HSE gives DyPS4 in I41/acd (remark: 4f levels left out) a calculated smallest valence-to-conduction band separation at the same k-point of 3.24 eV.

HSE gives Cl$_6$Ga$_2$LiSc in P2$_1$/c, no. 14 a calculated smallest valence-to-conduction band separation at the same k-point of 4.15 eV and a calculated band gap with SOC of 4.00 eV.

r²SCAN gives AsLi$_2$S$_4$Sb in Imma, no. 74 a calculated smallest valence-to-conduction band separation at the same k-point of 1.69 eV and a calculated band gap with SOC of 1.27 eV.

GW (G0W0 from r²SCAN) predicts that Ag$_2$BInS$_4$ in I$\bar{4}$, no. 82 has a calculated smallest valence-to-conduction band separation at the same k-point of 2.40 eV, a quasiparticle weight at the valence band maximum of 0.77, a quasiparticle weight at the conduction band minimum of 0.80, a calculated band gap with SOC of 2.17 eV and a calculated minimum direct band gap with spin-orbit coupling of 2.39 eV.

HSE gives Ag$_2$CsF$_6$Ga in R$\bar{3}$, no. 148 a calculated smallest valence-to-conduction band separation at the same k-point of 4.30 eV, a calculated band gap with SOC of 4.19 eV and a calculated minimum direct band gap with spin-orbit coupling of 4.19 eV.

r²SCAN+rVV10 gives Rb3K3Te4Se2 in P-62m a calculated smallest valence-to-conduction band separation at the same k-point of 1.21 eV and a calculated band gap with SOC of 0.34 eV.

GW (G0W0 from r²SCAN) gives Bi12SiO20 in I23 a calculated smallest valence-to-conduction band separation at the same k-point of 4.14 eV, a quasiparticle weight at the valence band maximum of 0.76, a quasiparticle weight at the conduction band minimum of 0.82, a calculated band gap with SOC of 3.48 eV and a calculated minimum direct band gap with spin-orbit coupling of 3.73 eV. Measurements on Bi12SiO20 (I23) find a band gap of 3.25 eV (300 K, photocurrent excitation).

r²SCAN+rVV10 predicts that C$_8$H$_7$N$_3$S$_2$ in P2$_1$2$_1$2$_1$, no. 19 has a calculated smallest valence-to-conduction band separation at the same k-point of 2.25 eV.